DFT results

[DFT (PBEsol)] Re2GaC (P63/mmc, no. 194), under 2.5 GPa pressure: volume per atom = 12.2 A^3/atom